Calculated properties

ωB97M-V/SMD//B3LYP-D4 gives the second transition state in the aqueous cleavage of the Ge-F bond of Ge(OH)3-F by HCl (3 further explicit waters, etchant at 1 mol/L, its parts already together, associative path; at this point: Ge-F breaks and H transfer) a WBI of the Ge–F bond to the leaving group of 0.18, a partial charge on the central Ge from IAO population analysis of 1.61 e and a q_IAO(leaving F) of -0.61 e.